Computed values

Task: estimate the r²SCAN result for the NiAu2Sb6(11-20) surface (space group P-31m) (film thickness 10.2 Å).
Answer: average nearest-neighbour interatomic distance 2.604 angstrom, geometric slab thickness excluding atomic radii 9.114 angstrom and minimum atomic pair distance r_min 2.433 angstrom

Q: What does HISS give for the strontium iron niobate(010) surface (space group P2_1/c) (film thickness 8.3 Å) (remark: not the ground state)?
A: The IP is 7.05 eV.

Task: estimate the r²SCAN result for Sc5Ni4Zn (space group P4/mmm).
Answer: volume per atom 16.2 Å3/atom

Q: What does r²SCAN give for Cl substituting for B in Ba2Pt6BGe (space group R-3m) (1 in 4)?
A: The substitution energy is 2.40 eV.

Task: estimate the GGA-PBEsol result for Pb replacing Ti in dititanium carbide (space group I4_1/amd) (1 out of 16).
Answer: substitution energy 3.51 eV

Q: What does r2SCAN+rVV10 give for Pb2SnSTe2 (space group P3m1)?
A: The computed widest gap in the density of states around EF is 0.529 eV and the computed energy gap between occupied and unoccupied states is 0.529 eV.

Task: estimate the SCAN+rVV10 result for the SrMg2PtSi(100) surface (space group I4mm) (film thickness 8.8 Å).
Answer: mean density of states in a window of roughly ±0.2 eV centred on EF 0.460 states/eV per atom

Task: estimate the HSE result for the (101) surface of Mg2Sn5 (space group P4/mbm) (7.7 Å film).
Answer: mean density of states in a window of roughly ±0.2 eV centred on EF 0.368 states/eV per atom

Task: estimate the GGA-PBEsol result for Na2ThAg2Se4 (space group C2/m).
Answer: polycrystalline transverse sound velocity 1.468 km s⁻¹ and θD from the mean sound velocity 169.3 K

Q: What does HSE12s give for neutral Cu in an interstitial position in GaAl2N2As (space group P1) (24 atoms per supercell)?
A: The mean density of states in a window of roughly ±0.4 eV centred on EF is 0.094 states/eV per atom.

Q: What does r2SCAN+SOC give for neutral H in an interstitial position in La6IrP2Se3 (space group P-1) (36 atoms per supercell, pure elements as reference) (remark: doubtful: it includes the strain energy of another functional's geometry)?
A: The defect formation energy is -0.53 eV.

Q: What does r2SCAN+D4 give for a neutral Be vacancy (site 2 of 2) in Be2ZnTe3 (space group Cc) (36 atoms per supercell, pure elements as reference) (remark: doubtful: it includes the strain energy of another functional's geometry)?
A: The defect formation energy is 2.46 eV.